First-principles data

crystal  space group  system  theory  remark  calculated energy band gap [eV]  lab value
ZrHfN2  Pmmn  -1.5% uniaxial strain along [010]  LDA  -  0.0  -
LaYO3  P3m1  -  LDA  -  3.9  -
ε-iron monosilicide  -  -3% strain along [001], no Poisson relaxation  HSEsol  doubtful: the step to a band edge, which was taken from another method's bands, may not hold here  1.3  unstrained FeSi (B20 (ε), P213): band gap = 0.05 eV
GeBi3SbTe7  P3m1  -  rev-vdW-DF2  -  0.4  -